DFT results

| Crystal | Case | Method | Remark | Result |
|---|---|---|---|---|
| amorphous SiO2 with 4.1 OH per nm² | reaction O-H* + O-SiHMe(OEt)* → (O)2SiHMe* + EtOH (later ligand exchange; following O-H* + SiHMe(OEt)2 → O-SiHMe(OEt)* + EtOH; the grafted Si is bonded to one O of the surface), 1.45 nm² cell | rev-vdW-DF2//r²SCAN+rVV10 | r2SCAN+rVV10 missed its lab check on barriers; one patch of a glass that a learned potential made; the reference surface relaxed to a lower form | activation energy 1.32 eV; transition-state energy relative to the adsorbed products 0.86 eV |
| (110)-oriented silicon in which every top surface atom carries one H atom | etch step (*Si)Si(OH)3 + H2O2(g) → *Si(OH) + Si(OH)4(g) (H2O2 breaking the last Si-Si back bond; once the site has reacted with 2 H2O), supercell cross-section 1.25 nm² | HSE06-D3(BJ)//r²SCAN+rVV10 | r2SCAN+rVV10 missed its lab check on barriers; a lower path may exist | energy barrier from the adsorbed reactants to the transition state 1.29 eV; barrier height relative to the separated reactants 0.78 eV |
| (111)-oriented germanium in which every top surface atom carries one H atom | etch step (*Ge)SiBr3 + HF(g) → *GeH + SiBr3F(g) (HF breaking the last Si-Ge back bond), supercell cross-section 1.25 nm² | HSE06-D3(BJ)//r²SCAN+rVV10 | r2SCAN+rVV10 missed its lab check on barriers | energy barrier from the adsorbed reactants to the transition state 2.07 eV; barrier height relative to the separated reactants 1.87 eV; transition-state energy relative to the adsorbed products 2.54 eV |
| clean GaAs (110) | reaction H2O(g) → OH* + H* (dissociative adsorption; OH goes to the Ga atom and H to the As atom) at two top atoms that face each other across a trough (bare Ga and bare As), periodic surface cell, 1.35 nm² | RPBE//r²SCAN+rVV10 | r2SCAN+rVV10 missed its lab check on barriers | activation barrier from the adsorbed state 0.91 eV; transition state energy with respect to the isolated reactants 0.49 eV; reverse barrier 0.21 eV |